Calculated properties

PBEsol predicts that Ag2 H6 Li1 (P321) (+1.5% biaxial strain in the (10-10) plane) has a density of states within about 0.2 eV of the Fermi energy of 0.113 states/eV per atom, an energy relative to the unstrained structure of 0.823 meV/atom and an average in-plane stress (σ<sub>xx</sub> + σ<sub>yy</sub>)/2 (tensile > 0) of 1.277 GPa.

rSCAN predicts that body-centered tetragonal indium (+3.6% biaxial strain in the (001) plane) has a density of states within about 0.2 eV of the Fermi energy of 0.479 states/eV per atom and a mean magnitude of the group velocity on the Fermi surface of 14.56 10⁵ m/s.

AM05 gives Hf1 N3 Nb1 Zr1 (P3m1) a density of states within about 0.2 eV of the Fermi energy of 0.361 states/eV per atom.

PBEsol gives YGa3Te4 (I422) a density of states within about 0.2 eV of the Fermi energy of 0.387 states/eV per atom.

PBE gives Hf1 N4 Nb2 Ta1 (P2/m) (at 5 GPa) a density of states within about 0.2 eV of the Fermi energy of 0.397 states/eV per atom.

PBEsol gives Co1 Fe1 Ni1 (P3m1) a density of states within about 0.2 eV of the Fermi energy of 1.251 states/eV per atom, a mean magnitude of the group velocity on the Fermi surface of 2.417 10⁵ m/s, a spin polarization near the Fermi level of -63.15 %, a largest single-site spin moment (m<sub>max</sub>) of 2.384 μ_B, a direction-averaged ω<sub>p</sub> of 5.696 eV and a free-carrier plasma energy in the ab plane of 5.920 eV.

PBE predicts that cubic sodium tungsten bronze (NaWO<sub>3</sub>) (remark: doubtful) has a density of states within about 0.2 eV of the Fermi energy of 0.198 states/eV per atom.

LDA (VWN) gives L10 CoPd a density of states within about 0.2 eV of the Fermi energy of 1.274 states/eV per atom, a spin polarization near the Fermi level of -76.12 % and a largest single-site spin moment (m<sub>max</sub>) of 1.868 μ_B. Experimentally, CoPd (phase not stated) has an ordered moment of 1.97 μB (for Co, neutron diffraction).

TPSS predicts that epsilon-iron (remark: doubtful) has a density of states within about 0.2 eV of the Fermi energy of 1.241 states/eV per atom and a mean magnitude of the group velocity on the Fermi surface of 3.652 10⁵ m/s.

AM05 predicts that Au1 Li2 (I4/mcm) has a density of states within about 0.2 eV of the Fermi energy of 0.291 states/eV per atom.

PBEsol predicts that Ag1 Cu2 Ni1 (P2) has a density of states within about 0.2 eV of the Fermi energy of 0.521 states/eV per atom.

r²SCAN gives Fe1 Ni4 Pd2 Pt1 (P4mm) a density of states within about 0.2 eV of the Fermi energy of 0.938 states/eV per atom, a spin polarization near the Fermi level of -67.72 % and a largest single-site spin moment (m<sub>max</sub>) of 3.261 μ_B.

PBE predicts that C1 N3 Zr4 (Cmmm) (+0.75% biaxial strain in the (001) plane) has a density of states within about 0.2 eV of the Fermi energy of 0.290 states/eV per atom, an energy relative to the unstrained structure of 2.003 meV/atom and an average in-plane stress (σ<sub>xx</sub> + σ<sub>yy</sub>)/2 (tensile > 0) of 3.595 GPa.

optB88-vdW gives Al1 Mn3 Pt4 (Im-3m) (remark: not the ground state) a density of states within about 0.2 eV of the Fermi energy of 0.579 states/eV per atom, a spin polarization near the Fermi level of -34.77 % and a largest single-site spin moment (m<sub>max</sub>) of 3.812 μ_B.

SCAN gives ordered InP<sub>0.5</sub>Sb<sub>0.5</sub> (P3m1) a density of states within about 0.2 eV of the Fermi energy of 0.039 states/eV per atom.

r²SCAN predicts that N2 Pb1 Ti1 (R-3m) has a density of states within about 0.2 eV of the Fermi energy of 0.134 states/eV per atom.